gas-phase conversion of NbBr5 to Nb(HCOO)Br4 via protonolysis by HCOOH with release of HBr; ωB97M-V//ωB97X-D3(BJ) (remark: this method missed its lab check on transition metals' reaction enthalpies); reaction free energy ΔG at 100 °C and 1 bar -7.4 kJ mol⁻¹; reaction free energy ΔG at 200 °C and 1 bar -5.3 kJ mol⁻¹; reaction free energy ΔG at 300 °C and 1 bar -3.3 kJ mol⁻¹; reaction free energy ΔG at 400 °C and 1 bar -1.4 kJ mol⁻¹